Computed values

Q: What does DFT-PBEsol give for substitutional bismuth on the germanium site in Ge3Si3N8 (R3, no. 146) (1 of 6 replaced)?
A: The substitution energy is 4.61 eV.

Task: estimate the DFT-PBEsol result for substitutional phosphorus on the germanium site (site 6 of 7) in Sn8Ge7Si (P1, no. 1) (1 of 14 replaced).
Answer: substitution energy 0.37 eV

Task: estimate the DFT (LDA) result for substitutional indium on the silicon site in Cu2ZnSiSe4 (copper zinc silicon selenide) (Pmn21, no. 31) (1 of 4 replaced) (remark: doubtful: it includes the strain energy of another functional's geometry).
Answer: substitution energy 0.08 eV

Task: estimate the rev-vdW-DF2 result for Br substituting for Se (site 6 of 8) in a sheet of HfPt4S2Se8 (1 in 16) (remark: doubtful: it includes the strain energy of another functional's geometry).
Answer: substitution energy 0.32 eV

Task: estimate the DFT-r2SCAN result for substitutional iron on the ruthenium site in 4H-barium ruthenate (1 of 8 replaced) (remark: doubtful: the cells may be in different spin or electronic states, so their differences needn't come from the stated change).
Answer: substitution energy -2.41 eV

Q: What does HSE06+D3(BJ) give for substitutional iridium on the tantalum site in Ta2PdS6 (C2/m, no. 12) (1 of 6 replaced)?
A: The substitution energy is 3.85 eV.

Q: What does r2SCAN+rVV10+SOC give for P substituting for N (4-fold site) in Ba5TaN4F2 (Cm) (1 in 12) (remark: doubtful: it includes the strain energy of another functional's geometry)?
A: The substitution energy is 0.39 eV.

Task: estimate the AM05 result for substitutional niobium on the tungsten site in MoWO6 (P4mm, no. 99) (1 of 4 replaced) (remark: doubtful: it includes the strain energy of another functional's geometry).
Answer: substitution energy -0.08 eV

Task: estimate the DFT-HSE06 result for substitutional tin on the zirconium site (6-fold site) in Zr3AlC2 MAX phase (P63/mmc, no. 194) (1 of 18 replaced).
Answer: substitution energy 6.16 eV

Task: estimate the rev-vdW-DF2 result for substitutional indium on the gallium site in Sc4PdAu2Ga (R-3m, no. 166) (1 of 4 replaced) (remark: doubtful: it includes the strain energy of another functional's geometry).
Answer: substitution energy 0.42 eV

Q: What does DFT-r2SCAN give for substitutional antimony on the selenium site (next to 3 Mn and 1 Ti) in Mn2TiSe4 (P1, no. 1) (1 of 20 replaced)?
A: The substitution energy is 1.85 eV.

Task: estimate the MACE-MPA-0 (machine-learned potential) result for substitutional lanthanum on the yttrium site (5-fold site) in Y4C5 (Pbam, no. 55) (1 of 16 replaced).
Answer: substitution energy 0.57 eV

Q: What does DFT-r2SCAN give for Nb substituting for In in φ-AgIn2 (I4/mcm) (1 in 16)?
A: The substitution energy is 1.60 eV.

Q: What does DFT-HSE06 give for substitutional zirconium on the molybdenum site in MoAl5 (P6322, no. 182) (1 of 8 replaced) (remark: doubtful)?
A: The substitution energy is 0.34 eV.

Q: What does DFT-r2SCAN give for substitutional sulfur on the phosphorus site (site 1 of 3) in In3P2As (P1, no. 1) (1 of 12 replaced) (remark: doubtful)?
A: The substitution energy is -0.07 eV.

Q: What does r2SCAN+D3(BJ)-ATM give for substitutional lutetium on the scandium site in ScCu2O4 (C2/c, no. 15) (1 of 4 replaced) (remark: doubtful: it includes the strain energy of another functional's geometry)?
A: The substitution energy is -0.53 eV.

Task: estimate the DFT-HSE06 result for substitutional selenium on the bromine site (6-fold site) in CsLi2BaBr5 (P4/mmm, no. 123) (1 of 20 replaced) (remark: doubtful: it includes the strain energy of another functional's geometry).
Answer: substitution energy 3.09 eV

Task: estimate the DFT (LDA) result for In substituting for Pb (site 2 of 3) in Pb4Se3Te (Imm2) (1 in 16) (remark: doubtful: it includes the strain energy of another functional's geometry).
Answer: substitution energy 0.37 eV

Task: estimate the DFT-HSE06 result for substitutional titanium on the hafnium site in Hf2Zr7 (P-62m, no. 189) (1 of 6 replaced).
Answer: substitution energy 0.08 eV

Q: What does PBEsol+D3(BJ) give for Si substituting for Ga in CaAg3Ga2 (P6/mmm) (1 in 12) (remark: doubtful: it includes the strain energy of another functional's geometry)?
A: The substitution energy is 0.38 eV.

Q: What does r2SCAN+rVV10 give for substitutional calcium on the tantalum site (site 2 of 2) in 6R-tantalum disulfide (1 of 8 replaced)?
A: The substitution energy is 1.15 eV.

Task: estimate the DFT-r2SCAN result for Au substituting for Si (site 2 of 3) in Nb5Si3 (Fmmm) (1 in 12) (remark: doubtful).
Answer: substitution energy 2.31 eV

Task: estimate the BLYP result for substitutional ruthenium on the indium site in damiaoite (PtIn2) (1 of 16 replaced) (remark: doubtful: it includes the strain energy of another functional's geometry).
Answer: substitution energy 1.56 eV

Q: What does PBEsol+D3(BJ) give for substitutional chlorine on the carbon site (6-fold site) in rhombohedral aluminum carbide (1 of 21 replaced) (remark: doubtful: it includes the strain energy of another functional's geometry)?
A: The substitution energy is 2.86 eV.